With PBEsol on r²SCAN geometries, we obtain for the recoil ejection of Mg from the surface of bare MgO(100) modified by 2:1 Cl-for-O replacement (2.8/nm²) (kick along the outward normal to Mg, 1 Mg-O and 3 Mg-Cl bonds to the surface, 0.40 Å below the highest atom, 1.41 nm² cell at 0 K) (remark: not checked against measurements) an energy to remove a neutral Mg atom to infinity without relaxation of 9.30 eV.

Calculations on the recoil ejection of HfF3 from the surface of reconstructed bare monoclinic HfO2(001) with O then replaced by 2 F at 2.8 per nm² (whole-group outward normal kick of HfF3 (shared ligands counted), surface bonds 4 Hf-O + 3 F-Hf, Hf depth 1.60 Å below the highest atom, 1.06 nm² cell at 0 K) with RPBE on r²SCAN geometries (remark: not checked against measurements) yield an energy cost of removing a neutral HfF3 group with both fragment and surface held rigid of 13.06 eV.

With r2SCAN, we obtain for the recoil ejection of H from the surface of Si(100)(2×1) with H–Si–Si–H dimers after taking up 1.7 × 10¹⁴ HF/cm² (1.18 nm² slab at 0 K, outermost H launched along the outward normal, 1 bond to substrate Si) (remark: this method missed its lab check on differences between elements' cohesive energies) an energy to remove a neutral H atom to infinity without relaxation of 3.51 eV.

With r²SCAN+rVV10 on r²SCAN geometries, we obtain for the recoil ejection of CuN from the surface of initially bare Cu(111), then modified (added N: 4.6 per nm²) (kick along the outward normal to the group CuN as a whole with ligands that it shared with its neighbours, which has 8 Cu-Cu, 1 Cu-N and 3 N-Cu bonds to the surface and whose Cu lies 0.27 Å below the highest atom, 0.66 nm² cell at 0 K) (remark: the same calculation in r2SCAN missed its lab check on differences between elements' cohesive energies) an energy cost of removing a neutral CuN group with both fragment and surface held rigid of 7.44 eV.

Calculations on the recoil ejection of GaCl from the surface of restructured form of amorphous InGaZnO4 with OH, subsequently with OH swapped for Cl at 5.2/nm² (kick along the outward normal to the group GaCl as a whole with ligands that it shared with its neighbours, which has 3 Ga-O and 1 Cl-In bonds to the surface and whose Ga lies 3.27 Å below the highest atom, 1.16 nm² cell at 0 K) with r2SCAN (remark: not checked against measurements; a learned potential made the glass) yield an energy cost of removing a neutral GaCl group with both fragment and surface held rigid of 8.63 eV.

Calculations on the recoil ejection of F from the surface of rearranged form of fluorinated wurtzite ZnO(10-10), with F (F recoil perpendicular to and away from the surface, site 1.93 Å below the outermost atom, 3 F–Zn surface bonds, cell area 1.34 nm², 0 K) with PBEsol on r²SCAN geometries (remark: not checked against measurements) yield an energy to remove a neutral F atom to infinity without relaxation of 6.20 eV.

Calculations on the recoil ejection of F from the surface of initially clean Al(110) with 4.4 F atoms added per nm² (0.90 nm² slab at 0 K, outermost F launched along the outward normal, 1 bond to substrate Al) with RPBE on r²SCAN geometries (remark: the same calculation in r2SCAN missed its lab check on differences between elements' cohesive energies) yield an energy to remove a neutral F atom to infinity without relaxation of 6.77 eV.

Calculations on the recoil ejection of MoN from the surface of initially clean Mo(110) with 7.2 N atoms added per nm² (outward kick normal to the surface on all of MoN including shared ligands, 10 Mo-Mo, 1 Mo-N, 2 N-Mo bonds to the surface, Mo 1.01 Å below the highest atom, A = 0.84 nm², T = 0 K) with RPBE on r²SCAN geometries (remark: the same calculation in r2SCAN missed its lab check on differences between elements' cohesive energies) yield an energy cost of removing a neutral MoN group with both fragment and surface held rigid of 10.40 eV.

With r²SCAN+rVV10 on r²SCAN geometries, we obtain for the recoil ejection of F from the surface of initially bare cubic TaN(100), then modified (added F: 5.2 per nm²) (0.77 nm² slab at 0 K, outermost F launched along the outward normal, 1 bond to substrate Ta) (remark: not checked against measurements; r2SCAN probably overstates the slab's magnetism) an energy to remove a neutral F atom to infinity without relaxation of 6.07 eV.

With RPBE on r²SCAN geometries, we obtain for the recoil ejection of O from the surface of fluorinated Y2O3(111) (bixbyite) with 3.1 μ-F per nm² (O recoil perpendicular to and away from the surface, site 0.55 Å below the outermost atom, 3 O–Y surface bonds, cell area 1.94 nm², 0 K) (remark: not checked against measurements) an energy to remove a neutral O atom to infinity without relaxation of 9.11 eV.

With PBEsol on r²SCAN geometries, we obtain for the recoil ejection of O from the surface of clean IrO2(110) surface (T = 0 K, cell area A = 1.20 nm², outward recoil ⊥ surface, outermost O bound to 2 substrate Ir atoms) (remark: not checked against measurements) an energy to remove a neutral O atom to infinity without relaxation of 6.30 eV.

Calculations on the recoil ejection of H from the surface of AlN(0001) with 0.75 ML NH2 and 0.25 ML NH3 on top Al sites (1.00 nm² slab at 0 K, outermost H launched along the outward normal, 1 bond to substrate N) with HSE06 on r²SCAN geometries (remark: not checked against measurements) yield an energy to remove a neutral H atom to infinity without relaxation of 5.02 eV.